First-principles data

According to GGA-PBEsol, Ba2SrMg2As4 [C2/m] has a Voigt–Reuss–Hill shear modulus of 27.25 GPa, a VRH-averaged elastic modulus E of 67.60 GPa, a max. Γ phonon freq. (computed cell) of 275.8 cm⁻¹, a mixing energy relative to Ba3Mg2As4 and Sr3Mg2As4 in the C2/m structure of -11.27 meV per atom, a Poisson's ratio (Voigt–Reuss–Hill average) of 0.240 and a polycrystalline longitudinal elastic wave velocity vl of 4.098 km s⁻¹. At the HSE06 level, Cu3SbS4 [P-43m, No. 215] shows a Voigt–Reuss–Hill shear modulus of 30.32 GPa, a VRH-averaged elastic modulus E of 79.58 GPa, a stiffness matrix element C11 of 95.11 GPa, a stiffness matrix element C12 of 58.40 GPa, a stiffness matrix element C44 of 42.45 GPa and a Poisson's ratio (Voigt–Reuss–Hill average) of 0.312. At the MACE-MPA-0 (machine-learned potential) level, Hg4Se3Te [Cm] shows a Voigt–Reuss–Hill shear modulus of 12.84 GPa, a VRH-averaged elastic modulus E of 34.61 GPa, a Poisson's ratio (Voigt–Reuss–Hill average) of 0.348, a polycrystalline longitudinal elastic wave velocity vl of 2.721 km s⁻¹, a vt (polycrystal) of 1.314 km s⁻¹ and a Debye temperature from elastic constants of 137.7 K. According to HSE06, LaTi2AlC [P4/mmm] has a Voigt–Reuss–Hill shear modulus of 54.06 GPa, a VRH-averaged elastic modulus E of 138.9 GPa, a stiffness matrix element C11 of 198.0 GPa, a stiffness matrix element C12 of 108.8 GPa, a stiffness matrix element C13 of 31.16 GPa and a stiffness matrix element C33 of 231.1 GPa. According to PET-OMat-S (machine-learned potential), intermetallic MgYZn2Al [I-4m2, No. 119] has a Voigt–Reuss–Hill shear modulus of 18.66 GPa, a VRH-averaged elastic modulus E of 51.05 GPa, a stiffness matrix element C11 of 70.79 GPa, a stiffness matrix element C12 of 67.47 GPa, a stiffness matrix element C13 of 51.62 GPa and a stiffness matrix element C33 of 96.53 GPa. At the GGA-PBEsol level, the palladium silver sulfide Pd2AgS3 [P-3m1, No. 164] shows a Voigt–Reuss–Hill shear modulus of 21.58 GPa, a VRH-averaged elastic modulus E of 58.84 GPa, a stiffness matrix element C11 of 114.7 GPa, a stiffness matrix element C12 of 54.27 GPa, a stiffness matrix element C13 of 57.60 GPa and a stiffness matrix element C33 of 84.61 GPa. According to MACE-MPA-0 (machine-learned potential), intermetallic LaIrCuZn [R3m, No. 160] has a Voigt–Reuss–Hill shear modulus of 28.23 GPa, a VRH-averaged elastic modulus E of 75.23 GPa, a stiffness matrix element C11 of 119.0 GPa, a stiffness matrix element C12 of 54.39 GPa, a stiffness matrix element C13 of 49.79 GPa and a stiffness matrix element C33 of 128.0 GPa. At the GGA-PBEsol level, the potassium zinc aluminum sulfide KZn2AlS4 [I-42m, No. 121] shows a Voigt–Reuss–Hill shear modulus of 13.25 GPa, a VRH-averaged elastic modulus E of 36.47 GPa, a stiffness matrix element C11 of 93.63 GPa, a stiffness matrix element C12 of 57.19 GPa and a stiffness matrix element C13 of 48.82 GPa. At the MACE-MPA-0 (machine-learned potential) level, intermetallic LaYCuZn [P4mm, No. 99] shows a Voigt–Reuss–Hill shear modulus of 25.72 GPa, a VRH-averaged elastic modulus E of 66.62 GPa, a stiffness matrix element C11 of 76.31 GPa, a stiffness matrix element C12 of 37.62 GPa, a stiffness matrix element C13 of 43.06 GPa and a stiffness matrix element C33 of 91.14 GPa. According to MACE-MPA-0 (machine-learned potential), Lu2O2Te [P-3m1, No. 164] has a Voigt–Reuss–Hill shear modulus of 54.74 GPa, a VRH-averaged elastic modulus E of 137.4 GPa, a stiffness matrix element C11 of 159.7 GPa, a stiffness matrix element C12 of 58.23 GPa, a stiffness matrix element C13 of 56.05 GPa and a stiffness matrix element C33 of 182.1 GPa. According to GGA-PBEsol, potassium hexafluorotantalate [Fm-3m, No. 225] has a Voigt–Reuss–Hill shear modulus of 5.88 GPa, a VRH-averaged elastic modulus E of 15.79 GPa, a stiffness matrix element C11 of 43.76 GPa, a stiffness matrix element C12 of 3.23 GPa and a stiffness matrix element C44 of 1.67 GPa. According to GGA-PBEsol, ordered NaBr0.75I0.25 [I-42m, No. 121] has a Voigt–Reuss–Hill shear modulus of 1.69 GPa, a VRH-averaged elastic modulus E of 4.87 GPa, a stiffness matrix element C11 of 15.02 GPa, a stiffness matrix element C12 of 13.16 GPa, a stiffness matrix element C13 of 13.01 GPa and a stiffness matrix element C33 of 13.26 GPa.